We ran r2SCAN on Mg14CuAl (P-6m2) and found that its imaginary part of the dielectric constant due to interband transitions at 0.5 eV is 138, its imaginary part of the dielectric constant due to interband transitions at 0.75 eV is 112, its imaginary part of the dielectric constant due to interband transitions at 1 eV is 88, its imaginary part of the dielectric constant due to interband transitions at 1.25 eV is 59, its imaginary part of the dielectric constant due to interband transitions at 1.5 eV is 35 and its imaginary part of the dielectric constant due to interband transitions at 2 eV is 11.

When ZrCu4Si2 (P42/mnm) is calculated with r2SCAN, the imaginary part of the dielectric constant due to interband transitions at 3 eV is 14 and the imaginary part of the dielectric constant due to interband transitions at 5 eV is 9.5.

When Pt3B (P6322) is calculated with r2SCAN, the imaginary part of the dielectric constant due to interband transitions at 3 eV is 9.7 and the imaginary part of the dielectric constant due to interband transitions at 5 eV is 9.4.

We ran r2SCAN on LaMg2Au4Al (R-3m) and found that its imaginary part of the dielectric constant due to interband transitions at 3 eV is 8.1 and its imaginary part of the dielectric constant due to interband transitions at 5 eV is 5.0.

When SrLaCo2Si2 (P4mm) is calculated with r2SCAN, the imaginary part of the dielectric constant due to interband transitions at 3 eV is 10 and the imaginary part of the dielectric constant due to interband transitions at 5 eV is 4.7.

We ran r2SCAN on Ti2Ta2C3 (C2/m) and found that its imaginary part of the dielectric constant due to interband transitions at 3 eV is 13 and its imaginary part of the dielectric constant due to interband transitions at 5 eV is 11.

When CrRhPd2 (P4/mmm) is calculated with r2SCAN, the imaginary part of the dielectric constant due to interband transitions at 3 eV is 12 and the imaginary part of the dielectric constant due to interband transitions at 5 eV is 6.7.

We ran r2SCAN on Y2MgIr4Ge3 (P-4m2) and found that its imaginary part of the dielectric constant due to interband transitions at 0.5 eV is 52, its imaginary part of the dielectric constant due to interband transitions at 0.75 eV is 35, its imaginary part of the dielectric constant due to interband transitions at 1 eV is 27, its imaginary part of the dielectric constant due to interband transitions at 1.25 eV is 20, its imaginary part of the dielectric constant due to interband transitions at 1.5 eV is 13 and its imaginary part of the dielectric constant due to interband transitions at 2 eV is 17.

We ran r2SCAN on Sc4ZrCo5 (P4/mmm) and found that its imaginary part of the dielectric constant due to interband transitions at 3 eV is 18 and its imaginary part of the dielectric constant due to interband transitions at 5 eV is 10.

When Mg3NiIn3Ge2 (P-62m) is calculated with r2SCAN, the imaginary part of the dielectric constant due to interband transitions at 3 eV is 24 and the imaginary part of the dielectric constant due to interband transitions at 5 eV is 5.9.

We ran r2SCAN on Sr2Pd4GaGe3 (P-4m2) and found that its imaginary part of the dielectric constant due to interband transitions at 3 eV is 4.3 and its imaginary part of the dielectric constant due to interband transitions at 5 eV is 6.2.

When Mg4RuPtGe2 (P-6m2) is calculated with r2SCAN, the imaginary part of the dielectric constant due to interband transitions at 3 eV is 11 and the imaginary part of the dielectric constant due to interband transitions at 5 eV is 9.1.